Simulation summary

1. La3Mo2N6 (No. 139): r²SCAN theoretical density 7.19 g/cm^3, E_hull (compound itself excluded from the hull) 50 meV per atom, cohesive energy (E_coh) 5.96 eV/atom, N(EF) 0.38 per eV per atom
2. Tb2Ta3Si4 (P21/c): r²SCAN theoretical density 10.08 g/cm^3, E_hull (compound itself excluded from the hull) -45 meV per atom, N(EF) 0.42 per eV per atom
3. FeCo3B4 (No. 6): PBEsol theoretical density 7.57 g/cm^3, E_hull (compound itself excluded from the hull) 14 meV per atom, N(EF) 0.47 per eV per atom
4. Ca4Nb6O19 (No. 197): r²SCAN+rVV10 theoretical density 4.35 g/cm^3, E_hull (compound itself excluded from the hull) 135 meV per atom, cohesive energy (E_coh) 6.62 eV/atom
5. PdSiSe3 (No. 12): r²SCAN theoretical density 3.94 g/cm^3, E_hull (compound itself excluded from the hull) 172 meV per atom, cohesive energy (E_coh) 3.57 eV/atom
6. V2SiO4 (No. 227): r²SCAN+U theoretical density 4.61 g/cm^3, E_hull (compound itself excluded from the hull) -43 meV per atom
7. Cs2Sn2O3 (No. 62): r²SCAN theoretical density 4.71 g/cm^3, E_hull (compound itself excluded from the hull) -68 meV per atom, cohesive energy (E_coh) 3.92 eV/atom; vs measured: density 4.84 g/cm³ (orthorhombic)
8. Ag2BeSiS4 (No. 82): r²SCAN theoretical density 4.14 g/cm^3, E_hull (compound itself excluded from the hull) -3 meV per atom, cohesive energy (E_coh) 3.90 eV/atom
9. Pm3Al (No. 194): r²SCAN theoretical density 6.66 g/cm^3, E_hull (compound itself excluded from the hull) -10 meV per atom, N(EF) 0.92 per eV per atom
10. BiInTe (No. 164): r²SCAN+rVV10 theoretical density 6.86 g/cm^3, E_hull (compound itself excluded from the hull) 37 meV per atom, cohesive energy (E_coh) 2.83 eV/atom, N(EF) 0.04 per eV per atom
11. Mn2ZnC (P63/mmc): r²SCAN theoretical density 6.79 g/cm^3, E_hull (compound itself excluded from the hull) 23 meV per atom, cohesive energy (E_coh) 3.96 eV/atom, N(EF) 0.35 per eV per atom
12. SrAlAs (Pnma): r²SCAN theoretical density 4.00 g/cm^3, E_hull (compound itself excluded from the hull) 65 meV per atom, cohesive energy (E_coh) 3.68 eV/atom, N(EF) 0.08 per eV per atom